DFT results

[HSE06//r²SCAN+rVV10] H-passivated 4H-SiC(0001̄), one H on each outermost C, after 6.1 O per nm² have been taken up, removal of one surface atom as Si(g), surface area of 0.98 nm² per cell (remark: not checked against measurements; a rebuilt layer, which a real surface needn't reach; an upper bound; on the hexagonally stacked one of this polytype's two terraces; this coverage is unstable against its neighbours, or a lower structure was missed): energy cost of removal at the easiest site found, with any ligands abstracted from the surface = 9.71 eV
[r²SCAN on r²SCAN+rVV10 geometries] bare monoclinic ZrO2(-111), intact adsorbed SiH2(NHtBu)2, coverage 0.75 per nm²: adsorption-induced vacuum level shift ΔE_vac (relative to the surface without adsorbate) = -0.63 eV
[rev-vdW-DF2] substitutional Pd at a top-layer Si site of the Si-terminated CoSi₂(111) surface (remark: this method missed its lab check on pure metals; the thin clean slab is slightly more stable with its upper planes slid): substitution energy of Pd for Si relative to bulk Pd and bulk Si = 1.05 eV, segregation energy ΔE_seg referenced to a like site 6.1 Å beneath the surface (negative values favour this site) = 0.27 eV
[r²SCAN+rVV10] vitreous HfAl₂O₅, reaction Hf-O + HCl → Hf-Cl + H-O of one molecule with one Hf-O bond, at one 2.11 Å bond picked as typical, with the attacked Hf bonded to 7 O, and the leaving O to 2 Al and 1 Hf at angles of 100° and 101° to the bond, before the molecule comes (remark: a learned potential made the glass): atoms-in-molecules (AIM) charge on the Hf undergoing attack = 2.63 e, net Bader charge on the departing O = -1.53 e
[r2SCAN meta-GGA] scandium mononitride (space group Fm3̄m, cubic), pure shear stress on the (111) plane in the [112̄] direction (remark: past the first instability in r2SCAN): lowest phonon frequency on a small supercell's q-grid at shear strain γ = 10.5% (zone-center acoustic modes omitted, negative for an unstable mode) = -2.28 THz, lowest phonon frequency on a small supercell's q-grid at shear strain γ = 14% (zone-center acoustic modes omitted, negative for an unstable mode) = -3.68 THz, lowest phonon frequency on a small supercell's q-grid at shear strain γ = 21% (zone-center acoustic modes omitted, negative for an unstable mode) = -7.27 THz, lowest phonon frequency on a small supercell's q-grid at shear strain γ = 35% (zone-center acoustic modes omitted, negative for an unstable mode) = -12.35 THz
[rev-vdW-DF2] amorphous SiO2 with 4.1 OH per nm², band of the Si-O stretch of O bonded to Hf and Si (mixed with the symmetric Hf-O stretch of O bonded to Hf and Si; motion of the slab's own bonds; the higher in wavenumber of 2 such; one mode per cell) at the reacting site before the step (O)2HfCl2* + H2O → (O)2HfCl(OH)* + HCl (earlier: HfCl4 binds at O-H and loses Cl as HCl, then the grafted group loses Cl as HCl to another O-H), 1.5 nm² cell (remark: not checked against measurements; one small patch, and a learned potential made the glass): out-of-plane IR intensity per cell = 370 km/mol
[PBEsol on r²SCAN geometries] vanadium mononitride (space group P6̄m2, hexagonal), vacancy-assisted Si migration, on the N sublattice, in a pair with one N vacancy (remark: not checked against measurements; a structure wasn't relaxed in its final electronic state): solute–vacancy binding energy (positive = attractive) = 0.45 eV
[PW6B95-D3(BJ)//ωB97X-D3(BJ)] vapor-phase ligand metathesis of ReF₆ with SiH₂Cl₂ giving ReClF₅ and SiH₂ClF (remark: not checked against measurements; strong spin-orbit coupling is left out): H(TS) − H(separated reactants) at 298 K on the doublet (S = 1/2) surface = 95.5 kJ mol⁻¹
[r²SCAN+rVV10 on rescaled r²SCAN geometries] Zr (space group P63/mmc), C trapped at a vacancy, C next to 6 Zr, including the vacancy's formation, C taken from CH4 with release of H2 (remark: not checked against measurements; a site further from the vacancy may bind it more): solution energy without ZPE correction = 1.72 eV, ZPE-corrected solution energy (ZPE from r2SCAN) = 1.15 eV
[RPBE//rev-vdW-DF2] SiH3Cl adsorbed on Si-terminated TaSi2(10-12) precovered with 11.8 Si per nm², 1.53 nm² cell (remark: the same calculation in rev-vdW-DF2 missed its lab check on clean surfaces; it may split as it lands; it binds differently on the clean surface): ΔΔE_ads vs. clean surface (positive = weaker binding) = 0.45 eV
[r2SCAN meta-GGA] ruthenium aluminide (space group Pm3̄m, cubic), bound Br–vacancy pair, with the vacancy on the Ru site,, 8 Al and 6 Ru around the bromine atom (remark: not checked against measurements; the small cell strains the interstitial, raising its energy): Eb of interstitial Br to the vacancy (no ZPE, Eb > 0 for attraction) = 5.20 eV, vacancy trapping energy of interstitial bromine with zero-point correction (positive when trapping is favorable) = 5.23 eV
[optB88-vdW on rev-vdW-DF2 geometries] bare rutile SnO₂(110), ordered monolayer of the carboxylic acid C19H38O2 (R-COOH → RCOO* + H*, R = octadecyl, H* on a surface anion) (remark: not checked against measurements; sensitive to the slab's thickness; a small difference, which magnifies errors; at one density or more, not every molecule is bonded to the surface; at one density or more, protons moved, so the layer isn't quite the equation's product): differential reaction energy per molecule from 3.11 to 4.66 molecules/nm² (negative = favorable) = -3.1 eV
[ωB97M-V//ωB97X-D3(BJ)] gaseous CoCp(C2Me2), name: (2-butyne)(cyclopentadienyl)cobalt (remark: not checked against measurements): negative-ion vertical detachment energy = 0.73 eV
[HSE06 hybrid DFT] diamond (carbon), Ga_C center, charge 0, spin 1/2, about C3v symmetry, nucleus: C with 4 C at 1.49 to 1.56 Å, 1.49 Å from the atom with the most spin, mean of 3 alike: ¹³C hyperfine tensor eigenvalue with the smallest absolute value = -6.15 MHz, principal ¹³C hyperfine coupling constant of intermediate magnitude = -14.5 MHz, ¹³C hyperfine tensor eigenvalue with the largest absolute value = -15.7 MHz, core-polarization contribution to the ¹³C isotropic hyperfine coupling constant = -1.40 MHz
[PBE0-D3(BJ)//ωB97X-D3(BJ)] product adduct in the gas-phase ligand-exchange reaction of Nb(CH₃)₂Cl₃ with Al(CH₃)₃ to give Nb(CH₃)₃Cl₂ and Al(CH₃)₂Cl, calculated as a singlet (remark: not checked against measurements): H(298 K) − ΣH(free reactants, 298 K) = -78.4 kJ mol⁻¹
[ωB97M-V/SMD//B3LYP-D4] scission by HF(aq) with H₃PO₄(aq) of the Si–N bond in the Si(NH₂)(OH)₂-N(SiH₃)₂ cluster model of SiN_x, associative route in 1 M pre-associated etchant with 3 extra explicit solvent waters (remark: this method missed its lab check; the change with temperature is unreliable; probably overstates the barrier, as another protonated group would leave first; ωB97M-V's Si-N barriers are far below those from measured etch rates): Gibbs free energy barrier at 80 °C (largest rise from the reactants or any preceding minimum) = 29.5 kJ mol⁻¹, decadic logarithm of the Eyring–Polanyi rate per bond in s⁻¹ at 80 °C with the pre-formed etchant complex at 1 mol dm⁻³ = 8.5, Gibbs free energy barrier at 160 °C (largest rise from the reactants or any preceding minimum) = 32.2 kJ mol⁻¹, decadic logarithm of the Eyring–Polanyi rate per bond in s⁻¹ at 160 °C with the pre-formed etchant complex at 1 mol dm⁻³ = 9.1
[rev-vdW-DF2] elementary step cyclo[CH(SiCl)CHCHCHCH]_ads → Cp_ads + SiCl_ads at the silicon-terminated Mo₅Si₃(110) surface (remark: not checked against measurements): energy change of the surface reaction, each species adsorbed on its own = 0.34 eV
[PBEsol ΔSCF on r²SCAN+rVV10 geometries] clean Cu(111), C atom (bonded to N and 3 C) of intact adsorbed tBuNH2, 1.14 nm⁻² coverage (remark: not checked against measurements; the hole is probably overscreened in this small cell): core-level C 1s binding-energy shift (relative to C bonded to N and 3 C in gaseous tBuNH2, after adding the adsorbate-free surface's work function) = -0.15 eV
[HSE06 on r²SCAN geometries] amorphous In-Ga-Zn oxide (In:Ga:Zn = 1:4:1), O atom (bonded to 1 In, 1 Ga and 1 Zn; 2.66 Å from the defect) at interstitial H (charge -1; as H on metal; nearest metals In at 1.8 Å, Ga at 2.2 Å, Ga at 2.5 Å, Ga at 2.7 Å and In at 2.8 Å) (remark: such values missed their lab check; a learned potential made the glass; usually not the lowest form at this charge; includes a lasting rearrangement of the glass): ¹⁷O C_Q = 4.65 MHz
[r2SCAN meta-GGA] ZnS in the cubic F-43m structure with 1.56% of the Zn atoms replaced by Al (4.0×10²⁰ cm⁻³), periodic dopants in charge state q = 0, undoped lattice parameters from r2SCAN (remark: the same calculation in HSE06 missed its lab check): [m_opt(SOC) − m_opt(no SOC)]/m_opt(no SOC) for the rigid-band pristine host with the same number of electrons = 0.0 %
[r²SCAN+rVV10 with HSE06 band edges] GaAlSb₂ (space group P4̄m2, tetragonal), Pᵢ center, ordered alloy (remark: a lower state may be missing): most positive thermodynamically stable charge state = 1 e, lower end of the stable charge-state range = -1 e
[RPBE//rev-vdW-DF2] reaction NbCp(CO)4(g) + 10/3 SiH2I2(g) → NbSi2(s) + 5/3 CH3CCH(g) + 4/3 SiI2(g) + 4 CO(g) + 1/2 H2(g) + 4 HI(g) (remark: this method missed its lab check, putting depositions too far uphill): reaction energy (electronic) = 7.69 eV, reaction free energy at 200 °C with each gas at 1 bar = 2.36 eV, reaction free energy at 300 °C with each gas at 1 bar = 1.34 eV, reaction free energy at 400 °C with each gas at 1 bar = 0.33 eV
[transition-state theory with Eckart tunneling on ωB97M-V//ωB97X-D3(BJ)] vapor-phase ligand metathesis of Ta(CH₃O)₂(CH₃)₃ with Al(CH₃)₃ giving Ta(CH₃O)(CH₃)₄ and Al(CH₃O)(CH₃)₂ (remark: not checked against measurements): log10(k∞/cm³ molecule⁻¹ s⁻¹) at 100 °C = -17.2, log10(k∞/cm³ molecule⁻¹ s⁻¹) at 200 °C = -16.3, log10(k∞/cm³ molecule⁻¹ s⁻¹) at 300 °C = -15.9, log10(k∞/cm³ molecule⁻¹ s⁻¹) at 400 °C = -15.6
[transition-state theory on r²SCAN+rVV10] amorphous GeSe, reaction Ge-Ge + HCl → Ge-Cl + H-Ge of one molecule with one Ge-Ge bond, at one 2.5 Å bond picked as typical, with the attacked Ge bonded to 3 Se and 1 Ge, and the leaving Ge to 4 Ge at angles of 82°, 107° and 112° to the bond (remark: not checked against measurements; a learned potential made the glass; other bonds change too; may be several orders of magnitude too high; no tunnelling or back reaction): common logarithm of the rate constant in s⁻¹ at T = 25 °C, given a molecule neighboring the bond = -3.9, reaction rate per bond at 25 °C in equilibrium with a gas reservoir at 1 bar (log10 of the value in s⁻¹) = -21.2